First-principles data

Zr2CO2 (P21/m, #11)
functional: r2SCAN+rVV10
magnetic moment per atom: 0.0 μB per atom

RePdP2 (P2/m, #10)
functional: r2SCAN+rVV10
magnetic moment per atom: 0.0 μB per atom

ZnFeVO4 (Imma, #74)
functional: r2SCAN+U
magnetic moment per atom: 0.4 μB per atom

MnSnVO6 (P2/c, #13)
functional: HSE06+D3
remark: the magnetic order is undecided
magnetic moment per atom: 0.1 μB per atom

Sc4ZrN2 (P3m1, #156)
functional: r²SCAN
remark: the magnetic order is undecided
magnetic moment per atom: 0.0 μB per atom

Ba2GeSiP4 (C2)
functional: r²SCAN
magnetic moment per atom: 0.0 μB per atom

CoTi2Se4 (C2/m, #12)
functional: GGA-PBEsol
magnetic moment per atom: 0.0 μB per atom

Li2Fe3N3 (P1, #1)
functional: r²SCAN
magnetic moment per atom: 0.0 μB per atom

Mo5O14Cl2 (Cm, #8)
functional: r²SCAN
magnetic moment per atom: 0.0 μB per atom

Ag2CdAt4 (I-42m, #121)
functional: r2SCAN+rVV10
magnetic moment per atom: 0.0 μB per atom

V2AgAl (P4/nmm, #129)
functional: r²SCAN
magnetic moment per atom: 0.1 μB per atom

Sc2TiSi (Pbcm, #57)
functional: r²SCAN
remark: the magnetic order is undecided
magnetic moment per atom: 0.0 μB per atom

In2GeTe (I-42d, #122)
functional: r2SCAN+rVV10
magnetic moment per atom: 0.0 μB per atom

Ti2NbO5 (Pca21)
functional: r2SCAN+U
remark: the magnetic order is undecided
magnetic moment per atom: 0.1 μB per atom

ZrAs2O5 (P2/c, #13)
functional: r2SCAN+rVV10
magnetic moment per atom: 0.0 μB per atom

CuNbO3 (C2/m, #12)
functional: r2SCAN+rVV10
magnetic moment per atom: 0.0 μB per atom

KCu2Ni2S3 (P4mm, #99)
functional: r²SCAN
remark: the magnetic order is undecided
magnetic moment per atom: 0.0 μB per atom

Rb2BiCu3F11 (Cm, #8)
functional: r2SCAN+U
magnetic moment per atom: 0.0 μB per atom

HfMo2O6 (Pbcn, #60)
functional: r²SCAN
magnetic moment per atom: 0.0 μB per atom

Sr3LaScAs4 (Pnma)
functional: r²SCAN
magnetic moment per atom: 0.0 μB per atom

AcSbS3 (Pna21, #33)
functional: r2SCAN+rVV10
magnetic moment per atom: 0.0 μB per atom

Sn4As2Se (P4/nmm, #129)
functional: r2SCAN+rVV10
magnetic moment per atom: 0.0 μB per atom

Ga2SiS5 (P2, #3)
functional: r2SCAN+rVV10
magnetic moment per atom: 0.0 μB per atom

Mn2AlGe (I4/mmm, #139)
functional: r²SCAN
magnetic moment per atom: 0.0 μB per atom

BaNi9 (P-3)
functional: r²SCAN
remark: the magnetic order is undecided
magnetic moment per atom: 0.6 μB per atom

Cs2K2LiInSn3 (P1, #1)
functional: r²SCAN
magnetic moment per atom: 0.0 μB per atom

suolunite (Ca2Si2O5(OH)2·H2O) (Fdd2)
functional: r²SCAN
magnetic moment per atom: 0.0 μB per atom

CuSi3 (C2/m, #12)
functional: r²SCAN
magnetic moment per atom: 0.0 μB per atom

Tl2Hg3Cd5Te9 (Cm)
functional: r2SCAN+rVV10
magnetic moment per atom: 0.0 μB per atom

K10MgSc8GeS20 (P2/m)
functional: r2SCANh
magnetic moment per atom: 0.0 μB per atom

ZrPt3Si (P4/nmm, #129)
functional: r²SCAN
magnetic moment per atom: 0.0 μB per atom

Y3CuO5 (R-3, #148)
functional: r²SCAN
magnetic moment per atom: 0.0 μB per atom